First-principles data

With RPBE-D3//r2SCAN+rVV10, we obtain for F2 on amorphous InGaZnO4 with 6.9 OH/nm² (coverage 0.86 per nm², reacted: split into F (on Ga and Zn) and F (on Ga), 1 F-F bond opened) (remark: not checked against measurements; one small patch, and a learned potential made the glass; the surface is metastable, as it has a lower form) a reactive adsorption energy E_ads vs. gas-phase adsorbate (more negative = stronger binding) of -3.23 eV.

With r2SCAN+rVV10, we obtain for NiCp2 adsorbed on Si(100)-(2×1), with one H on each dimer atom (coverage 0.85 per nm², reacted: 2 of its C on 1 Si, inserted into a surface bond, and in the adsorbate 2 Ni-C bonds opened, and in the surface 1 Si-Si bond opened) (remark: not checked against measurements; other products may be lower) a reactive adsorption energy E_ads vs. gas-phase adsorbate (more negative = stronger binding) of -0.82 eV.

Calculations on ClF3 adsorbed on α-cristobalite SiO2(101) with 4.9 × 10¹⁴ single silanols per cm² (coverage 0.61 per nm², reacted: split into OHF2Cl (with OH from the surface, unbound) and F (on Si), 1 Cl-F bond opened) with r2SCAN+rVV10 (remark: this method missed its lab check; other products may be lower) yield a reactive adsorption energy E_ads vs. gas-phase adsorbate (more negative = stronger binding) of -1.06 eV.

With RPBE-D3//r2SCAN+rVV10, we obtain for Si2H6 adsorption complex on hydroxylated wz-ZnO(10-10) (3.0 terminal OH/nm², 3.0 bridging OH/nm², 3.0 H2O/nm²) (coverage 0.75 per nm², reacted: split into SiH3 (on O) and SiOH4 (with OH from the surface, unbound), 1 Si-Si bond opened) (remark: not checked against measurements; electrons probably enter the slab's conduction band, so it's sensitive to the cell and method; other products may be lower) a reactive adsorption energy E_ads vs. gas-phase adsorbate (more negative = stronger binding) of -0.25 eV.

Calculations on GaEt3 adsorbed on fluorinated bixbyite In2O3(111), with 10.1 F per nm² (coverage 0.56 per nm², reacted: split into GaC4H10 (on F) and C2H5 (on O), 1 Ga-C bond opened) with rev-vdW-DF2//r2SCAN+rVV10 (remark: not checked against measurements; electrons probably enter the slab's conduction band, so it's sensitive to the cell and method; one of several forms of this termination; other products may be lower) yield a reactive adsorption energy E_ads vs. gas-phase adsorbate (more negative = stronger binding) of -2.58 eV.

With HSE06-D3//r2SCAN+rVV10, we obtain for XeF2 adsorbed on bare monoclinic HfO2(-111) (coverage 0.76 per nm², reacted: split into Xe (on Hf) and 2 × F (on Hf), 2 Xe-F bonds opened) (remark: not checked against measurements; other products may be lower) a reactive adsorption energy E_ads vs. gas-phase adsorbate (more negative = stronger binding) of -2.83 eV.

Calculations on AlHMe2 adsorbed on bare Ir(111) (coverage 0.98 per nm², reacted: split into AlCH3 (on Ir), H (on Ir) and CH3 (on Ir), 1 Al-H and 1 Al-C bonds opened) with r2SCAN+rVV10 (remark: this method missed its lab check; counts from the monomer, though the vapour can be largely dimers; other products may be lower) yield a reactive adsorption energy E_ads vs. gas-phase adsorbate (more negative = stronger binding) of -3.95 eV.

Calculations on F2 adsorbed on fluorinated β-Ga2O3(010), with 2.9 terminal F and 8.7 bridging F per nm² (coverage 0.73 per nm², reacted: split into F (on O) and F (on Ga), 1 F-F bond opened) with rev-vdW-DF2//r2SCAN+rVV10 (remark: not checked against measurements; the surface is metastable, as it has a lower form; other products may be lower) yield a reactive adsorption energy E_ads vs. gas-phase adsorbate (more negative = stronger binding) of -1.24 eV.